[DFT-HSE06] Ta3VCr7Al (P3m1): density of states within about 0.4 eV of the Fermi level = 0.496 states/eV per atom
[HISS] Pt4S2Se3Te3 (Cm), two-dimensional crystal, 1L nanosheet (remark: doubtful: this k-mesh is coarse for a metal): ionization energy = 4.77 eV
[DFT-PBEsol] CuNiCo4 (P-6), neutral Cu vacancy (VCu), 36-atom cell, μ_i = μ_i(pure element): formation energy = 1.49 eV
[DFT (LDA)] Al2IrV(110) slab (Fm-3m), 8.5 Å thick: magnetic moment = 0.56 μB per atom
[DFT-r2SCAN] AgPtO2(010) slab (C2/m), 7.7 Å thick: work function = 5.27 eV
[DFT-r2SCAN] hexagonal beta-CuCNS, Cu-site Hf (HfCu), 1/8 substitution: substitution energy = 1.91 eV
[DFT-HSE06] Pb3Zn2S5 (C2/m), (010) surface, 4.1 Å film: electron affinity = 3.38 eV
[rev-vdW-DF2] Y3AsS2 (Immm), (100) surface, 3.9 Å film: work function = 3.11 eV